alpha-Al2O3 in R-3c, Hf on Al's site next to Si on Al's site, charge 0 by r²SCAN -> mean Bader charge on 3 O atoms at 1.9 Å from the defect centre -1.52 e, mean Bader charge on 3 O atoms at 2.5 Å from the defect centre -1.68 e, mean Bader charge on 2 Al atoms at 2.9 Å from the defect centre 2.51 e, mean Bader charge on 3 O atoms at 3.1 Å from the defect centre -1.60 e, mean Bader charge on 3 Al atoms at 3.1 Å from the defect centre 2.50 e
uncovered (0001) face of titanium, O atom (in C4MoO4; bonded to C, and to 3 Ti of the surface; one of 3 alike) of reacted Mo(CO)6 (split into C4MoO4 (on Ti), C (on Ti), O (on Ti) and CO (on Ti)), at a coverage of 0.84/nm² by r2SCAN on r2SCAN+rVV10 geometries (remark: other products may be lower) -> ground-state Bader charge of O -1.24 e, final-state partial charge on O from Bader analysis, including the charge of the core hole -0.79 e, Bader electrons gained by the adsorbate upon core-hole creation (overestimates the charge transfer) 0.71, CLS_max − CLS_min for O 1s over like atoms (initial state) 0.12 eV
bixbyite (Ia-3) In2O3 with a hydroxylated (111) face carrying bridging OH at an areal density of 3.4 nm⁻², O atom (in C2H6InO3; bonded to H and O; donating an H bond to O) of the adsorbed product of the step O-InMe2* + O3 → O-InMe(CH2-OOOH)* (earlier: InMe3 binds at O-H and loses Me as CH4), at a coverage of 0.56/nm² by r2SCAN on r2SCAN+rVV10 geometries (remark: the product may have lower forms; less sure, as electrons probably drifted into a level that the hole pulls down) -> final-state partial charge on O from Bader analysis, including the charge of the core hole -0.45 e, Bader electrons gained by the adsorbate upon core-hole creation (overestimates the charge transfer) 0.28
β-gallium oxide in C2/m, monoclinic, Ti–Zn complex (Ti_Ga–Zn_Ga), q = 0, 6-fold coordinated Ga site, host Ga–O bond lengths 1.94–2.07 Å by r²SCAN -> atoms-in-molecules (AIM) charge of one oxygen atom 1.3 Å from the defect's center -1.20 e, atoms-in-molecules (AIM) charge of one oxygen atom 1.5 Å from the defect's center -1.28 e, mean Bader charge on 3 O atoms at 2.5 Å from the defect centre -1.29 e, atoms-in-molecules (AIM) charge of one oxygen atom 2.6 Å from the defect's center -1.30 e, atoms-in-molecules (AIM) charge of one gallium atom 2.7 Å from the defect's center 2.00 e, mean Bader charge on 2 O atoms at 3.3 Å from the defect centre -1.27 e
(0001) surface of ruthenium with every fcc hollow occupied by one hydrogen atom, O atom (in C8H21HfO4; bonded to H, C and Hf) of reacted Hf(OEt)4 (turned into C8H21HfO4 (with H from the slab, on Ru)), at a coverage of 0.63/nm² by r2SCAN on r2SCAN+rVV10 geometries (remark: other products may be lower) -> ground-state Bader charge of O -1.24 e, final-state partial charge on O from Bader analysis, including the charge of the core hole -0.88 e, Bader electrons gained by the adsorbate upon core-hole creation (overestimates the charge transfer) 0.33
hydroxylated hexagonal La2O3(0001) (10.0 OH/nm²), surface O atom (bonded to H and La, and to Al of the adsorbate; 1.1 Å above the adsorbate-free surface's top heavy atom) beside the adsorbed product of the step O-H* + O-AlMe(OiPr)* → (O)2Al(OiPr)* + CH4 (earlier: AlMe2(OiPr) monomer binds at O-H and loses Me as CH4), at a coverage of 0.83/nm² by r2SCAN on r2SCAN+rVV10 geometries (remark: one of several forms of this termination; the surface is metastable, as it has a lower form; the product may have lower forms; a little less sure, as it converged slowly) -> final-state partial charge on O from Bader analysis, including the charge of the core hole -0.84 e
tetragonal tin monoxide, N–H complex (N_O–H_i), defect charge of 0 by r²SCAN -> mean Bader charge on 2 O atoms at 3.7 Å from the defect centre -1.32 e, atoms-in-molecules (AIM) charge of one oxygen atom 4.0 Å from the defect's center -1.32 e, atoms-in-molecules (AIM) charge of one oxygen atom 4.1 Å from the defect's center -1.31 e, atoms-in-molecules (AIM) charge of one oxygen atom 4.4 Å from the defect's center -1.32 e, atoms-in-molecules (AIM) charge of one oxygen atom 5.5 Å from the defect's center -1.31 e
hydroxylated w-ZnO(0001) with a bridging OH coverage of 5.6 nm⁻², surface O atom (bonded to H and Zn, and to Hf of the adsorbate; donating an H bond to O; 0.5 Å above the adsorbate-free surface's top heavy atom; one of 2 alike) beside intact adsorbed HfCp(NMe2)3, at a coverage of 0.92/nm² by r2SCAN on r2SCAN+rVV10 geometries (remark: the slab has an unscreened polarization field; partly dissociated, with a bond stretched by over 18%; a bond of the surface opens) -> ground-state Bader charge of O -1.35 e, final-state partial charge on O from Bader analysis, including the charge of the core hole -1.03 e
hafnon (hafnium silicate), P–Ti complex (P_Si–Ti_Hf), defect charge of +1 by r²SCAN -> mean Bader charge on 2 O atoms at 1.3 Å from the defect centre -1.47 e, mean Bader charge on 2 O atoms at 2.2 Å from the defect centre -1.43 e, mean Bader charge on 2 O atoms at 2.7 Å from the defect centre -1.43 e, mean Bader charge on 2 O atoms at 2.8 Å from the defect centre -1.48 e, mean Bader charge on 2 O atoms at 3.5 Å from the defect centre -1.43 e, atoms-in-molecules (AIM) charge of one silicon atom 4.4 Å from the defect's center 3.19 e
amorphous InGaZnO4 with 6.9 OH per nm², surface O atom (bonded to Ga and In, and to Zn of the adsorbate; 0.4 Å below the adsorbate-free surface's top heavy atom; one of 2 alike) beside the adsorbed product of the step O-H* + O-ZnEt* → (O)2Zn* + C2H6 (earlier: ZnEt2 binds at O-H and loses Et as C2H6), coverage 0.86 per nm² by r2SCAN on r2SCAN+rVV10 geometries (remark: one small patch, and a learned potential made the glass; the surface is metastable, as it has a lower form; the product may have lower forms) -> ground-state Bader charge of O -1.21 e, final-state partial charge on O from Bader analysis, including the charge of the core hole -0.75 e, CLS_max − CLS_min for O 1s over like atoms (initial state) 0.33 eV
HfO2(001) (monoclinic, fluorinated, bridging F: 7.6 nm⁻²), surface O atom (bonded to O and 3 Hf; 2.8 Å below the adsorbate-free surface's top heavy atom) beside reacted F2 (split into 2 × F (on Hf)), at a coverage of 0.95/nm² by r2SCAN on r2SCAN+rVV10 geometries (remark: one of several forms of this termination; the surface is metastable, as it has a lower form; other products may be lower) -> ground-state Bader charge of O -0.76 e
Cl-terminated Si0.5Ge0.5(100)-(2×1) (one Cl per dimer atom), O atom (bonded to Ru; one of 2 alike) of intact adsorbed RuO4, at a coverage of 0.82/nm² by r2SCAN on r2SCAN+rVV10 geometries (remark: one random arrangement of the alloy; at best metastable, as a reacted form is lower; a bond of the surface opens) -> ground-state Bader charge of O -0.57 e
monoclinic zirconia, Cl–Y complex (Cl_O–Y_Zr), q = 0, 3-fold coordinated O site, host O–Zr bond lengths 2.05–2.16 Å by r²SCAN -> mean Bader charge on 2 O atoms at 2.2 Å from the defect centre -1.35 e, atoms-in-molecules (AIM) charge of one oxygen atom 2.3 Å from the defect's center -1.36 e, atoms-in-molecules (AIM) charge of one oxygen atom 2.6 Å from the defect's center -1.32 e, atoms-in-molecules (AIM) charge of one zirconium atom 2.8 Å from the defect's center 2.59 e, atoms-in-molecules (AIM) charge of one zirconium atom 2.9 Å from the defect's center 2.60 e, atoms-in-molecules (AIM) charge of one oxygen atom 3.0 Å from the defect's center -1.29 e
rutile titanium dioxide, Sc-on-Ti substitution (Sc_Ti), charge -1, atom: O with 2 Ti at 1.90 to 1.91 Å and 1 Sc at 2.07 Å, 2.1 Å from the defect by r²SCAN -> ground-state Bader charge of O -1.19 e, change in O Bader charge relative to the perfect crystal -0.02 e
bare Al(111), O atom (bonded to C and Al, and to Al of the surface) of intact adsorbed AlMe2(OiPr), coverage 0.91 per nm² by r2SCAN on r2SCAN+rVV10 geometries -> ground-state Bader charge of O -1.49 e, final-state partial charge on O from Bader analysis, including the charge of the core hole -0.89 e, Bader electrons gained by the adsorbate upon core-hole creation (overestimates the charge transfer) 0.59
barium titanate in P4mm, tetragonal, tetragonal perovskite phase by r²SCAN -> Bader charge of O (on the site beside 2 Ti, the higher of its 2 distinct values) -1.25 e, Bader charge of Ti on the site beside 6 O 2.28 e
amorphous Al2O3 film with TiN(001) top and bottom electrodes and 5.2 × 10¹⁴ cm⁻² of extra oxygen, O atom (bonded to 1 Si at 1.71 Å and 2 Al at 2.00 Å; bonded to the added Si; 3.8 Å into the amorphous Al2O3 from the electrode's outer plane) at Si on Al's site (2.2 Å into the amorphous Al2O3 from the electrode's outer plane) in a stack by r²SCAN (remark: one small model of the interface; the stack has a lower, rebuilt form) -> ground-state Bader charge of O -1.68 e, screening charge (electrons gained) on the core-hole atom in bands within roughly 1 eV of EF 0.00
TiN(001)/ZrO2(010)/TiN(001) heterostructure with ZrO2 in the monoclinic phase, O atom (bonded to 1 Al at 1.82 Å and 1 Zr at 1.96 Å with an angle of 142°; bonded to the added Al; 4.1 Å into the monoclinic ZrO2(010) from the electrode's outer plane) at Al on Zr's site (2.4 Å into the monoclinic ZrO2(010) from the electrode's outer plane) in a stack by r²SCAN (remark: one small model of the interface; the stack has a lower, rebuilt form; includes a wider rearrangement of the stack; the stack's own moments are left out) -> ground-state Bader charge of O -1.44 e
AlN(10-10) with coadsorbed OH and H, one on each first-layer Al and N atom, respectively, surface O atom (bonded to Al, and to In of the adsorbate; accepting an H bond from N, accepting an H bond from O; level with the adsorbate-free surface's top heavy atom) beside the adsorbed product of the step O-H* + InMe3 → O-InMe2* + CH4, at a coverage of 1.08/nm² by r2SCAN on r2SCAN+rVV10 geometries (remark: the surface is metastable, as it has a lower form; the product may have lower forms) -> ground-state Bader charge of O -1.50 e, final-state partial charge on O from Bader analysis, including the charge of the core hole -0.86 e
bixbyite scandium oxide, Al–F complex (Al_Sc–F_O), q = -1, Sc site (6 × O, 2.12 Å) by r²SCAN -> mean Bader charge on 2 O atoms at 2.0 Å from the defect centre -1.47 e, mean Bader charge on 2 O atoms at 2.2 Å from the defect centre -1.46 e, Bader charge of one Sc atom 2.7 Å from the defect center (lower value of the 2 types at that distance) 1.77 e, partial charge q from Bader analysis of one Sc atom 2.7 Å away from the defect center, the higher in signed value of 2 types there 2.06 e, atoms-in-molecules (AIM) charge of one oxygen atom 2.8 Å from the defect's center -1.48 e, atoms-in-molecules (AIM) charge of one scandium atom 3.0 Å from the defect's center 1.68 e
adsorbate-free β-Si3N4(0001), O atom (in C12H9Co2O6; bonded to C; one of 3 alike) of reacted dicobalt hexacarbonyl tert-butylacetylene (split into C12H9Co2O6 (on N and Si) and H (on N)), at a coverage of 0.67/nm² by r2SCAN on r2SCAN+rVV10 geometries (remark: the surface is metastable, as it has a lower form; other products may be lower) -> ground-state Bader charge of O -1.15 e, CLS_max − CLS_min for O 1s over like atoms (initial state) 0.19 eV
α-quartz germanium dioxide, P–vacancy complex (P_Ge–V_Ge), defect charge of -1 by r²SCAN -> atoms-in-molecules (AIM) charge of one oxygen atom 5.0 Å from the defect's center -1.28 e, atoms-in-molecules (AIM) charge of one oxygen atom 5.2 Å from the defect's center -1.26 e, atoms-in-molecules (AIM) charge of one oxygen atom 5.7 Å from the defect's center -1.25 e
amorphous Ta2O5 with 4.7 OH groups/nm², surface O atom (bonded to Ta, and to Hf of the adsorbate; 1.0 Å below the adsorbate-free surface's top heavy atom) beside the adsorbed product of the step O-H* + O-Hf(NMe2)3* → (O)2Hf(NMe2)2* + HNMe2 (earlier: Hf(NMe2)4 binds at O-H and loses NMe2 as HNMe2), at a coverage of 0.79/nm² by r2SCAN on r2SCAN+rVV10 geometries (remark: one small patch, and a learned potential made the glass; the surface is metastable, as it has a lower form; the product may have lower forms) -> ground-state Bader charge of O -1.18 e, final-state partial charge on O from Bader analysis, including the charge of the core hole -0.72 e
ordered Hf0.5Zr0.5O2 in Pc, monoclinic, Ta–vacancy complex (Ta_Hf–V_Zr), polar orthorhombic phase, Hf and Zr in alternate (001) planes, charge -3, atom: O with 1 Hf at 1.97 Å and 1 Zr at 1.97 Å, 2.2 Å from the defect by r²SCAN -> ground-state Bader charge of O -1.21 e, change in O Bader charge relative to the perfect crystal 0.11 e
sandwich of non-crystalline Al2O3 between tungsten (110) slabs enriched in oxygen by 6.2 atoms per nm², O atom (bonded to 3 Al at 1.71 to 1.91 Å; 2.6 Å from the defect's centre; 5.3 Å into the amorphous Al2O3 from the electrode's outer plane) at an O vacancy (3.8 Å into the amorphous Al2O3 from the electrode's outer plane) in a stack by r²SCAN (remark: one small model of the interface; the stack has a lower, rebuilt form; includes a wider rearrangement of the stack; a lower structure may be missing) -> ground-state Bader charge of O -1.72 e, screening charge (electrons gained) on the core-hole atom in bands within roughly 1 eV of EF 0.02
cubic yttrium oxide, Al–Zr complex (Al_Y–Zr_Y), +1 charge state, at the Y site coordinated by 6 O (2.28 Å) and the one coordinated by 6 O (2.25–2.33 Å) by r²SCAN -> atoms-in-molecules (AIM) charge of one oxygen atom 1.6 Å from the defect's center -1.40 e, atoms-in-molecules (AIM) charge of one oxygen atom 1.7 Å from the defect's center -1.39 e, mean Bader charge on 2 O atoms at 2.5 Å from the defect centre -1.56 e, atoms-in-molecules (AIM) charge of one oxygen atom 2.8 Å from the defect's center -1.44 e, atoms-in-molecules (AIM) charge of one oxygen atom 2.9 Å from the defect's center -1.57 e, mean Bader charge on 2 Y atoms at 2.9 Å from the defect centre 2.21 e
uncovered (111) face of palladium, O atom (bonded to C, and to Pd of the surface) of intact adsorbed acetic acid, at a coverage of 0.95/nm² by r2SCAN on r2SCAN+rVV10 geometries -> ground-state Bader charge of O -1.17 e, final-state partial charge on O from Bader analysis, including the charge of the core hole -0.72 e, Bader electrons gained by the adsorbate upon core-hole creation (overestimates the charge transfer) 0.51
OH-terminated α-cristobalite SiO2(101) bearing 4.9 single Si–OH groups per square nanometer, surface O atom (bonded to H and Si, and to Fe of the adsorbate; level with the adsorbate-free surface's top heavy atom) beside the adsorbed product of the step O-Fe(C5H5)* + O3 → O-Fe(C5H5O3)* (earlier: FeCp2 binds at O-H and loses Cp as CpH), at a coverage of 0.61/nm² by r2SCAN on r2SCAN+rVV10 geometries (remark: the product may have lower forms) -> ground-state Bader charge of O -1.45 e
rhombohedral lanthanum aluminate in R-3c, rhombohedral, Hf–vacancy complex (Hf_Al–V_O), defect charge of +1 by r²SCAN (remark: the vacancy's electrons may be shared out unevenly) -> mean Bader charge on 2 O atoms at 3.4 Å from the defect centre -1.57 e, mean Bader charge on 2 La atoms at 4.0 Å from the defect centre 2.15 e
O-enriched TiN(001)/monoclinic HfO2(010)/TiN(001) heterostructure (O excess of 7.5 nm⁻²), O atom (bonded to 1 H at 0.99 Å, 1 Ti at 2.04 Å and 2 Hf at 2.25 to 2.51 Å; bonded to the added H; 2.2 Å into the monoclinic HfO2(010) from the electrode's outer plane) at interstitial H (2.1 Å into the monoclinic HfO2(010) from the electrode's outer plane) in a stack by r²SCAN (remark: one small model of the interface) -> ground-state Bader charge of O -1.30 e, screening charge (electrons gained) on the core-hole atom in bands within roughly 1 eV of EF 0.00
3C-gallium phosphide, O–O complex (O_P–O_P), charge -2, atom: O with 3 Ga at 1.88 to 2.01 Å, part of the defect by r²SCAN -> ground-state Bader charge of O -1.17 e
bare silicon (111) in the adatom and rest-atom (2×2) reconstruction, O atom (in C5H7O2; bonded to C, and to Si of the surface; one of 2 alike) of reacted acetylacetone (enol) (split into C5H7O2 (on Si) and H (on Si)), at a coverage of 0.65/nm² by r2SCAN on r2SCAN+rVV10 geometries (remark: the real surface's full reconstruction is left out; other products may be lower) -> ground-state Bader charge of O -1.36 e, CLS_max − CLS_min for O 1s over like atoms (initial state) 0.07 eV